Computed values

Mo2Ga2C in P63/mmc, (0001) surface
functional: RPBE
*CO adsorption energy ΔE from RPBE: -0.567 eV

orthorhombic Hg$_{5}$Lu(010) in Cmmm, No. 65
functional: RPBE
remark: relaxed again to a volume 11% larger than its try's
*CO adsorption energy ΔE from RPBE: -0.01 eV

Sc6Pt5Ga in Cmmm, (001) surface
functional: RPBE
*CO adsorption energy ΔE from RPBE: -0.967 eV

tetragonal NZr$_{2}$(111) in P4$_{2}$/mnm, No. 136
functional: RPBE
*CO adsorption energy ΔE from RPBE: -3.05 eV

monoclinic AuPdPr(11-2) in C2/m, No. 12
functional: RPBE
*CO adsorption energy ΔE from RPBE: -0.79 eV

hexagonal In$_{3}$Rh$_{2}$Ti$_{3}$(11-21) in P-62m, No. 189, slab: large
functional: RPBE
*CO adsorption energy ΔE from RPBE: -1.553 eV

orthorhombic La$_{2}$Pt$_{3}$Si(111) in Pmm2, No. 25
functional: RPBE
*CO adsorption energy ΔE from RPBE: -0.995 eV

rhombohedral C$_{3}$Hf$_{2}$Nb$_{2}$(0001) in R-3m, No. 166, slab: large
functional: RPBE
*CO adsorption energy ΔE from RPBE: -2.17 eV